Calculated properties

Q: What does r2SCAN+rVV10 with HSE06 band edges give for CoPt(101) on top of Ca₄As₂O(001) (remark: this method failed a lab check: a barrier's change between two metals on one substrate)?
A: The barrier height Φ_Bn is 0.56 eV and the barrier height Φ_Bp is 1.29 eV.

Q: What does r2SCAN+rVV10 give for monoclinic MoO₂(100)/K₂PtS₂(013)?
A: The shortest interfacial contact distance is 2.53 Å and the interfacial dipole is 0.98 eV.

Q: What does r2SCAN with HSE06 band edges give for the amorphous SiO₂–Bi₃Lu interface (remark: a learned potential made the glass; doubtful)?
A: The barrier height Φ_Bp is 5.06 eV.

Task: estimate the r2SCAN+rVV10 result for PtSi(101)/MnPt(110).
Answer: interfacial work of separation 3.57 J/m^2, shortest interfacial contact distance 2.39 Å and work function of PtSi minus that of MnPt 0.54 eV